monoclinic NiP₂(001) slab, 12.1 Å film by SevenNet-l3i5 (machine-learned potential) → surface energy σ 0.99 J/m2
Cd₃S₂Se (space group P3m1), Va(S) (q = 0) defect (site 2 of 2), 24-atom cell by HSE06@PBE → calculated largest E_g near the Fermi energy 1.564 eV, calculated E_gap (HOMO-LUMO) 1.564 eV
AuGaS2 (space group R3m), sheet, 4 layers by PBE+D3(BJ) (remark: doubtful) → E_vac − E_F 4.26 eV
Ni₃P₂Cl₂(010) slab (space group C2/m), 6.3 Å film by PET-OMat-S (machine-learned potential) → surface energy σ 0.40 J/m2
ZrFePdSi₂ (space group I-4m2) by DFT-PBE → unit-cell edge length a 3.861 angstrom, c 9.968 angstrom, D_calc 6.922 g/cc, mean distance to the closest neighbouring atom 2.461 angstrom, minimum interatomic distance 2.326 angstrom
CdAs (space group Pbca) by PBE+D3(BJ) (remark: doubtful: it includes the strain energy of another functional's geometry) → heat of formation -0.03 eV/atom
WC-type MoC by DFT-PBE → heat of formation -0.19 eV/atom; vs experiment: formation enthalpy -8.4 kJ/mol (simple hexagonal, 298 K)
AlIn₃AsSb₃ (space group R3m) by PET-OMAD-S+D3(BJ) (machine-learned potential) → heat of formation -0.03 eV/atom
LiAg3Cl4 (space group C2/m), (100) surface, 12.8 Å film by HSE06@PBE → calculated VBM–CBM gap 3.08 eV
CaMgSi (space group Pnma) by PBEsol+D3(BJ) (remark: doubtful: it includes the strain energy of another functional's geometry) → heat of formation -0.51 eV/atom
MgCdSSe (space group P3m1), Cu(Mg) defect, 1 in 9 by DFT-PBEsol → total spin magnetic moment of the cell 0.998 μB, highest spin moment of any atom 0.308 μB
V2CrFe (space group P4/mmm), (110) surface, 6.0 Å film by DFT-PBE (remark: doubtful) → E_vac − E_F 4.69 eV
AlSe (space group C2/m), ultrathin sheet, 1 layer by r2SCAN+D4 → harmonic average of the effective mass of holes over crystal directions 0.751 m_0
K₃NaIn₄Te₈ (space group P422) by PBEsol+D3(BJ) (remark: doubtful: it includes the strain energy of another functional's geometry) → heat of formation -0.66 eV/atom
zircon-type YVO₄(110) slab, 10.1 Å film by LDA+U (remark: doubtful: it includes the strain energy of another functional's geometry) → surface energy σ 1.06 J/m2
alpha-MoO₃ (space group Pnma) by PBE0@PBE → calculated VBM–CBM gap 4.25 eV; vs experiment: optical gap 3.05 eV (approximate)
Ba₂SrSnHf₄O₁₂ (space group I4/mmm) by DFT-PBE (remark: doubtful) → harmonic average of the effective mass of holes over crystal directions 1.361 m_0
AlN by DFT-PBE → calculated VBM–CBM gap 4.06 eV; vs experiment: band gap 6.2 eV (adamantine, 300 K)
ThCr2Si2-type KNi₂Se₂ (space group I4/mmm), Va(K) (q = 0) defect, 25-atom cell, from the pure elements by SCAN (remark: doubtful: it includes the strain energy of another functional's geometry) → formation enthalpy 1.91 eV
Ta₁₀Ge₃Si₃ (space group Fmm2), Va(Ta) (q = 0) defect (next to 2 Ge, 3 Si and 6 Ta), 32-atom cell, from the pure elements by MACE-MPA-0 (machine-learned potential) → formation enthalpy 2.65 eV
KMo₂AgC₂ (space group P-6m2), Va(Mo) (q = 0) defect, 24-atom cell by DFT-PBE → N(E) within ~0.4 eV of E_F 0.584 states/eV per atom
CsCl-type CoTi(110) slab, 12.7 Å film by vdW-DF2 (remark: doubtful: it includes the strain energy of another functional's geometry) → surface energy σ 1.70 J/m2
Na₃Ag₂Cl₅(11-20) slab (space group R-3m), 4.0 Å film by DFT-PBE → mean distance to the closest neighbouring atom 2.615 angstrom, height difference between the highest and lowest nuclei in the film 2.373 angstrom, minimum interatomic distance 2.576 angstrom
InGa₄As₅(100) slab (space group Imm2), 4.1 Å film by HSEsol → calculated VBM–CBM gap 2.21 eV; vs experiment: Ga0.8In0.2As (alloy, F-43m): band gap 1.13 eV (film, 300 K, direct, epitaxial single crystal on (100) GaAs, n = 1e17 to 1e18 cm-3, electroreflectance)
In₃GaSe₄ (space group Pm), ultrathin sheet, 2 layers by revPBE+D3(BJ) → harmonic average of the effective mass of holes over crystal directions 2.201 m_0
Mg3P2 (space group P-3m1), (11-20) surface, 12.4 Å film by PBE0@PBE → ionization potential (IP) 5.05 eV
CuI (space group P3m1), sheet, 1 layer by PBE+D3(BJ) → ionization potential (IP) 4.70 eV; vs experiment: CuI (F-43m): ionisation energy 5.2 eV
PtSSe, sheet by DFT-PBE (remark: doubtful) → ionization potential (IP) 6.13 eV
AlBN₂ (space group P3m1), Va(N) (q = 0) defect (next to 1 B), 36-atom cell by DFT-PBEsol → maximum displacement of a host atom from its unrelaxed position 0.165 angstrom
M'-type YTaO₄(010) slab, 5.5 Å film by PBE0@PBE → ionization potential (IP) 9.27 eV
ZrSnSTeSe2, sheet by DFT-PBE → N(E) within ~0.4 eV of E_F 0.229 states/eV per atom
NiCu₃(11-20) slab (space group R-3m), 5.0 Å film by DFT-PBE → E_vac − E_F 4.23 eV